Computed values

formula  space group  system  theory  remark  ΔE_sub [eV]
InNbO4  P2/c  Pb substituting for Nb, 1 in 4  r²SCAN  -  9.29
IrRh2Ti3  P4/mmm  Mn_Ti center (next to 4 Ir, 4 Rh and 4 Ti), 1 in 12  PBEsol  -  1.06
Al3Ga3P5Sb  Cm  Mg_Al center (site 1 of 3), 1 in 9  MS2  doubtful: it includes the strain energy of another functional's geometry  0.69
LiRbTe  P4/nmm  Cs_Rb center, 1 in 16  r2SCAN+D3(BJ)  -  0.04
NbO8ScSi2  I-4  Bi_Si center (site 2 of 2), 1 in 4  PBEsol  -  6.55
Ni3In  P63/mmc  Pt substituting for Ni, 1 in 18  vdW-DF-C09  doubtful: it includes the strain energy of another functional's geometry  -0.38
AgCu2I4  P-42m  Cd_Cu center, 1 in 8  MACE-MPA-0 (machine-learned potential)  -  -1.32
As2Cd2Sr  P-3m1  Cu_Cd center, 1 in 12  r²SCAN  doubtful  1.06
Ca4RhAg3  R-3m  Fe substituting for Rh, 1 in 4  r²SCAN  doubtful  2.24
AgAu2  Fddd  Mg_Ag center, 1 in 8  OFR2  doubtful: it includes the strain energy of another functional's geometry  -1.27
TiTa5Al2C4  P3m1  Ga substituting for Al (next to 6 Al and 6 Ta), 1 in 8  r²SCAN  -  0.11
Al2AsBP2  P3m1  Sb_P center (next to 1 B), 1 in 18  MS-PBEl  doubtful: it includes the strain energy of another functional's geometry  2.35
Se4Ti5  I4/m  Pt_Ti center (12-fold site), 1 in 15  r²SCAN  -  0.29
tetragonal Pt2Si  -  Pb_Si center, 1 in 8  r2SCAN+SOC  -  3.25
Cd2CsRbSb2  P-3m1  Sn_Sb center, 1 in 8  PBEsol  -  0.99
GeSi7  R3m  Sb substituting for Si (site 12 of 14), 1 in 42  HSE06  -  1.18